| Crystal | Symmetry | System | Functional | Remark | Result |
|---|---|---|---|---|---|
| Rb2CuBr3 | Pnma | neutral Cu interstitial, 48-atom cell | PBEsol | doubtful: the moment doesn't fit the electron count, so bands are partly filled on this k-mesh | net spin magnetic moment per cell 0.607 Bohr magnetons; largest on-site spin moment 0.113 Bohr magnetons |
| LiFeSn2O6 | C2/c, #15 | Fe-site Ru (RuFe), substituted fraction x = 1/4 | r2SCAN+rVV10 | not the ground state | net spin magnetic moment per cell 16 Bohr magnetons; largest on-site spin moment 4.031 Bohr magnetons |
| Na2Mn3Cl8 | R-3m | F substituting for Cl (3-fold site), 1 in 16 | PBEsol+U | - | net spin magnetic moment per cell 30 Bohr magnetons; largest on-site spin moment 4.745 Bohr magnetons |
| Cs2LuAgCl6 | Fm-3m, #225 | neutral vacant Ag site (VAg), supercell size: 40 atoms | RS-DDH | - | net spin magnetic moment per cell 1 Bohr magnetons; largest on-site spin moment 0.176 Bohr magnetons |
| CaBi2SnO6 | R3, #146 | O-site N (NO) (4-fold site), substituted fraction x = 1/18 | DD-r2SCANH | - | net spin magnetic moment per cell 1 Bohr magnetons; largest on-site spin moment 0.546 Bohr magnetons |
| KNbO3 | Amm2 | neutral F interstitial, 30-atom cell | MGGAC | - | net spin magnetic moment per cell 1 Bohr magnetons; largest on-site spin moment 0.493 Bohr magnetons |
| Cs2TiP2 | Ibam, #72 | Ti-site vanadium, substituted fraction x = 1/6 | PBEsol | - | net spin magnetic moment per cell 1 Bohr magnetons; largest on-site spin moment 0.552 Bohr magnetons |
| Ga3AlPAs3 | P3m1, #156 | P-site S (SP), substituted fraction x = 1/4 | GAM | doubtful | net spin magnetic moment per cell 0.379 Bohr magnetons; largest on-site spin moment 0.032 Bohr magnetons |
| CrTi2ZrN4 | P4/mmm, #123 | neutral vacant N site (VN) (next to 4 Ti and 2 Zr), supercell size: 32 atoms | HSE06 | doubtful | net spin magnetic moment per cell 13.06 Bohr magnetons |
| Ca3SbBr3 | Pm-3m, #221 | Sb-site Si (SiSb), substituted fraction x = 1/4 | r2SCAN | doubtful: the moment doesn't fit the electron count, so bands are partly filled on this k-mesh | net spin magnetic moment per cell 0.778 Bohr magnetons; largest on-site spin moment 0.316 Bohr magnetons |
| CdIn4Sb4Se | Cm, #8 | neutral Sb on the In site (SbIn) (site 4 of 4), supercell size: 30 atoms | BEEF-vdW | doubtful | net spin magnetic moment per cell 0.222 Bohr magnetons; largest on-site spin moment 0.024 Bohr magnetons |
| Mg3GaAlN4 | Cc, #9 | neutral vacant Ga site (VGa), supercell size: 36 atoms | r2SCAN | doubtful | net spin magnetic moment per cell 3 Bohr magnetons |